{"formula": "intermetallic Zr2Rh", "sg": "I4/mmm", "xc": "r²SCAN+rVV10", "average C_abs/V of a small sphere in water (λ = 700–1350 nm) [μm² per μm³]": 4.5, "average C_abs/V of a small sphere in water (λ = 400–700 nm) [μm² per μm³]": 12.5}
{"formula": "intermetallic Sr2Pt", "sg": "Pnma", "xc": "DFT (r2SCAN)", "average C_abs/V of a small sphere in water (λ = 700–1350 nm) [μm² per μm³]": 5.7, "average C_abs/V of a small sphere in water (λ = 400–700 nm) [μm² per μm³]": 32.7}
{"formula": "AgTe2", "sg": "P-3m1", "xc": "r²SCAN+rVV10", "average C_abs/V of a small sphere in water (λ = 700–1350 nm) [μm² per μm³]": 2.4, "average C_abs/V of a small sphere in water (λ = 400–700 nm) [μm² per μm³]": 13.2}
{"formula": "intermetallic Ta2W5Ru", "sg": "Fmmm", "case": "wavelength: 633, thickness: 10", "xc": "DFT-PBE", "average C_abs/V of a small sphere in water (λ = 700–1350 nm) [μm² per μm³]": 3.2, "⟨ε2^inter⟩ (λ = 800–2500 nm)": 60.6}
{"formula": "ScTc3C (scandium technetium carbide)", "sg": "Pm-3m", "xc": "DFT (r2SCAN)", "average C_abs/V of a small sphere in water (λ = 700–1350 nm) [μm² per μm³]": 6.9, "average C_abs/V of a small sphere in water (λ = 400–700 nm) [μm² per μm³]": 7.7}
{"formula": "intermetallic Nb2Ni", "sg": "I4/mcm", "xc": "DFT (r2SCAN)", "average C_abs/V of a small sphere in water (λ = 700–1350 nm) [μm² per μm³]": 3.4, "average C_abs/V of a small sphere in water (λ = 400–700 nm) [μm² per μm³]": 11.7}
{"formula": "intermetallic Pd2Ga3", "sg": "P-3m1", "xc": "DFT (r2SCAN)", "average C_abs/V of a small sphere in water (λ = 700–1350 nm) [μm² per μm³]": 6.6, "average C_abs/V of a small sphere in water (λ = 400–700 nm) [μm² per μm³]": 14.0}
{"formula": "intermetallic BaPtGa", "sg": "P213", "xc": "DFT (r2SCAN)", "average C_abs/V of a small sphere in water (λ = 700–1350 nm) [μm² per μm³]": 9.2, "average C_abs/V of a small sphere in water (λ = 400–700 nm) [μm² per μm³]": 17.3}
{"formula": "intermetallic Y2PdIn", "sg": "Fm-3m", "xc": "DFT (r2SCAN)", "average C_abs/V of a small sphere in water (λ = 700–1350 nm) [μm² per μm³]": 11.5, "average C_abs/V of a small sphere in water (λ = 400–700 nm) [μm² per μm³]": 18.5}
{"formula": "intermetallic AuGa8", "sg": "I4/mmm", "case": "wavelength: 633, thickness: 10", "xc": "DFT-PBEsol", "average C_abs/V of a small sphere in water (λ = 700–1350 nm) [μm² per μm³]": 0.8, "⟨ε2^inter⟩ (λ = 800–2500 nm)": 106.6}
{"formula": "BaPt2Ga2", "sg": "I4/mmm", "xc": "DFT (r2SCAN)", "average C_abs/V of a small sphere in water (λ = 700–1350 nm) [μm² per μm³]": 5.3, "average C_abs/V of a small sphere in water (λ = 400–700 nm) [μm² per μm³]": 22.7}
{"formula": "Li2NiSi (lithium nickel silicide)", "sg": "R-3m", "xc": "DFT (r2SCAN)", "average C_abs/V of a small sphere in water (λ = 700–1350 nm) [μm² per μm³]": 7.7, "average C_abs/V of a small sphere in water (λ = 400–700 nm) [μm² per μm³]": 28.9}